DFT results

compound	space group	functional	result
Na3La2NpSe6	No. 12	r2SCAN+rVV10	E_hull 0.0 meV/atom; atomization energy per atom 4.67 eV per atom; density ρ 5.31 g/cm³
Nb3V5Ir4B8	Pm	r2SCAN	distance between nearest boron atoms 1.76 angstrom; nearest-neighbour Ir–B distance 2.17 angstrom; nearest-neighbour V–B distance 2.26 angstrom; nearest-neighbour Nb–B distance 2.38 angstrom
hexagonal K2CrF6	-	HSE06	calculated bandgap energy 3.28 eV
MgHf2In5	Pbam	r2SCAN	R(450 nm) 56 %; R(550 nm) 58 %; R(633 nm) 55 %; R(650 nm) 54 %